Within scalar-relativistic r2SCAN, a free pair of neutral nitrogen and aluminum atoms (Φ = V/V_C, with V_C the bare-nucleus Coulomb repulsion, lowest electronic state found) (remark: not checked against measurements) is found to have a V(r)/[Z₁Z₂e²/(4πε₀r)] at a separation of 1.3 Å of 0.00227, a V(r)/[Z₁Z₂e²/(4πε₀r)] at a separation of 1.4 Å of -9.68e-05 and a V(r)/[Z₁Z₂e²/(4πε₀r)] at a separation of 1.5 Å of -0.00156.

the gas-phase dissociative ionization e⁻ + BMeCl2 → BMeCl⁺ + Cl + 2 e⁻ was studied in PBE0-D3(BJ)//ωB97X-D3(BJ) (remark: not checked against measurements), where its thermodynamic threshold energy at 0 K equals 11.90 eV.

Within transition-state theory on r2SCAN+rVV10 (no better than guessing on published processes), the initial uptake of (2,4-dimethylpentadienyl)(ethylcyclopentadienyl)ruthenium with no inhibitor on bare Ru(0001) versus amorphous Ta2O5 with 4.7 OH per nm² (precursor at 10 Pa) (remark: this method missed its lab check on sticking probabilities; first steps on ideal surfaces, not a film's selectivity; one patch of a glass that a learned potential made; the limits are for a further step that takes 1 s or no time; the slab has a lower form; this approach missed its lab check on selectivity; uptake on Ru(0001) may be too high; uptake on Ta2O5 may be too low) is found to have a lower limit of log10 of the uptake-rate ratio Ru(0001)/Ta2O5 at 150 °C of 0.0, a lower limit of log10 of the uptake-rate ratio Ru(0001)/Ta2O5 at 250 °C of 5.5, a lower limit of log10 of the uptake-rate ratio Ru(0001)/Ta2O5 at 350 °C of 5.3, an upper bound on log10 of the uptake-rate ratio, Ru(0001) to Ta2O5, at 150 °C of 8.2, an upper bound on log10 of the uptake-rate ratio, Ru(0001) to Ta2O5, at 250 °C of 8.4 and an upper bound on log10 of the uptake-rate ratio, Ru(0001) to Ta2O5, at 350 °C of 7.2.

Within B2GP-PLYP-D3(BJ)//ωB97X-D3(BJ), the InBr⁺ + Br + 2e⁻ channel in electron ionization of gaseous InBr2 (remark: not checked against measurements) is found to have a thermodynamic threshold energy at 0 K of 10.62 eV.

the gas-phase ligand-exchange reaction Zn(C2H5)2 + Al(CH3)3 → Zn(C2H5)(CH3) + Al(C2H5)(CH3)2 was studied in r2SCAN-D4//ωB97X-D3(BJ) (remark: not checked against measurements), where its molar reaction enthalpy Δ_rH at T = 298 K equals -2.0 kJ mol⁻¹.

A surface N atom (bonded to 2 H and Si, and to Zr of the adsorbate; 0.1 Å above the adsorbate-free surface's top heavy atom) beside intact adsorbed ZrCl4 on a-Si3N4 with 4.3 NH2 sites and 4.3 NH sites per nm² of surface (areal coverage of 0.86 per square nanometer) was studied in HSE06 ΔSCF on r2SCAN+rVV10 geometries (remark: its lab check passed, but had no case like this; one small patch, and a learned potential made the glass; the surface is metastable, as it has a lower form), where its N 1s core ionization energy (relative to the vacuum level of the surface with no adsorbate, calibrated using one experimental peak) equals 403.37 eV and its nitrogen 1s core-electron binding energy shift (ΔCEBE) from the same level in the substrate equals 2.30 eV.

Within optB88-vdW//r2SCAN+rVV10, the reaction O-H* + SiH2(NEt2)2 → O-SiH2(NEt2)* + HNEt2 (SiH2(NEt2)2 = bis(diethylamino)silane) at a full inhibitor layer of (dimethylamino)trimethylsilane (bound by SiMe3(NMe2) + H* → SiC3H9* + C2H7N; 0.7 per nm²) on methylated a-SiO2 (SiOCH model) with 2.8 Si-CH3 and 1.4 OH per nm² (1.45 nm² surface unit cell) (remark: not checked against measurements; a higher saddle may lie on the way; an unconfirmed saddle; one patch of a glass that a learned potential made; the slab may have a lower form) is found to have a transition-state level, with the zero of energy at the separated reactants of -0.10 eV, a reaction barrier from the adsorbed state of 0.98 eV and an inhibitor-induced shift in transition-state energy (inhibited minus uninhibited surface, each at its best site) of 0.78 eV.

Within CCSD(T)//PBE0-D3(BJ), the gas-phase reaction SeH(OEt) → SeH(OH) + C2H4 (remark: not checked against measurements) is found to have a ΔH(298 K) of reaction of 64.6 kJ mol⁻¹.

the surface reaction SiO(ads) → O(ads) + Si(ads) on Ir(111) was studied in harmonic transition-state theory on rev-vdW-DF2 (remark: this method missed its lab check on barriers), where its decadic logarithm of the forward rate coefficient in s⁻¹ at 200 °C equals -1.3, its decadic logarithm of the forward rate coefficient in s⁻¹ at 300 °C equals 1.1, its decadic logarithm of the forward rate coefficient in s⁻¹ at 400 °C equals 2.8, its base-10 logarithm of the per-site reverse rate constant in s⁻¹ at 300 °C and unit coverages equals 6.2 and its log10 of the fraction of gas-phase collisions with the surface that lead to reaction at 300 °C equals 0.0.

Within rev-vdW-DF2//r2SCAN+rVV10, the ligand transfer O* + CCl4 → O-CCl3* + Cl*, which hands Cl to a top Sn atom (originally bonded to 5 O) on (110) face of rutile SnO2 without adsorbates (surface unit cell of 1.29 nm²) (remark: not checked against measurements; sensitive to the slab's thickness; the saddle covers only part of the step; the saddle may be that of another motion) is found to have an energy barrier from the adsorbed state of 0.50 eV, a relative energy of the transition state, with the separated reactants as zero of -0.21 eV and a max_(i<j) (E_j − E_i) along the reaction path of 0.50 eV.

A Fe atom occupying a Zr lattice site (Fe_Zr) in monoclinic zirconium dioxide (P2_1/c, monoclinic) (charge -1, spin 5/2, about C1 symmetry, nucleus: O with 1 Fe at 1.96 Å and 2 Zr at 2.03 to 2.14 Å, 1.96 Å from the atom with the most spin) was studied in DD-PBE0 on HSE06 geometries, where its ¹⁷O Fermi contact term equals -14.0 MHz, its b(¹⁷O) in A∥ = a + 2b equals -2.79 MHz, its e²qQ/h for ¹⁷O equals -1.49 MHz and its local spin population from Voronoi analysis equals 0.146 electrons.

Within PBE0-D3(BJ)/SMD//B3LYP-D4, the HF2⁻ pathway for Si–O cleavage of the SiO_xN_y model cluster Si(NHSiH3)(OSiH3)(OH)-OSiH3 in water (associative attack at 1 molar etchant, with 3 more water molecules included explicitly) (remark: this method missed its lab check) is found to have a free energy of activation ΔG_act (25 °C, max. rise from reactants or any prior minimum) of 50.0 kJ mol⁻¹ and a log10 of the pseudo-first-order Eyring rate constant per bond in s⁻¹ at 25 °C and 1 mol/L etchant of 4.0.

Within HSE06, N on O's site in monoclinic HfO2 (P21/c) (charge 0, spin 1/2, on the O site with 3 Hf at a mean 2.08 Å, about C1 symmetry, nucleus: Hf with 6 O at 2.05 to 2.27 Å and 1 N at 2.11 Å, 2.11 Å from the atom with the most spin) (remark: this charge is never the stable one; the isotropic part lacks core polarization) is found to have a smallest-magnitude principal value of the ¹⁷⁷Hf hyperfine tensor of -19.2 MHz, a ¹⁷⁷Hf principal hyperfine coupling constant (middle by magnitude) of -23.7 MHz and a principal component of A(¹⁷⁷Hf) with the largest absolute value of -24.8 MHz.

A Pt atom occupying a Ga lattice site (Pt_Ga) in monoclinic IGZO (InGaZnO4) (P2/m, monoclinic) (ordered-cation model, N↑ − N↓ equivalent to 1 μB at q = +2 and 0 μB at q = +1) was studied in HSE06 + one-dimensional multiphonon theory (remark: other routes probably dominate; depends on where the coupling is taken; such values missed their lab check badly, and real capture can be far faster), where its direct multiphonon electron capture cross-section at room temperature, charge state +2 equals 1.5e-22 cm², its direct multiphonon electron capture cross-section at 150 K, charge state +2 equals 5.3e-24 cm², its direct multiphonon electron capture cross-section at 450 K, charge state +2 equals 2.5e-21 cm², its direct multiphonon rate coefficient for electron capture at room temperature into the defect with initial charge q = +2 equals 3.5e-15 cm³/s and its activation energy of the electron capture cross-section near 300 K, charge state +2 equals 0.17 eV.

Within ωB97M-V//PBE0-D3(BJ), the gas-phase reaction RuF6 + NH3 → RuF5(NH2) + HF (remark: not checked against measurements; the functionals disagree widely; spin-contaminated) is found to have a ΔH(298 K) of reaction of -143.7 kJ mol⁻¹, a Gibbs energy change on reaction at 298 K and 1 bar of -146 kJ mol⁻¹, a Gibbs energy change on reaction at 500 K and 1 bar of -147 kJ mol⁻¹ and a Gibbs energy change on reaction at 700 K and 1 bar of -150 kJ mol⁻¹.

a free pair of neutral neon and selenium atoms (lowest state found, E(AB) − E(A) − E(B)) was studied in scalar-relativistic ωB97M-V (remark: not checked against measurements), where its potential energy of interaction with the atoms 0.45 Å apart equals 939.0 eV, its potential energy of interaction with the atoms 0.5 Å apart equals 696.6 eV, its potential energy of interaction with the atoms 0.6 Å apart equals 408.7 eV, its potential energy of interaction with the atoms 0.7 Å apart equals 244.3 eV, its potential energy of interaction with the atoms 0.8 Å apart equals 144.3 eV and its potential energy of interaction with the atoms 0.9 Å apart equals 85.71 eV.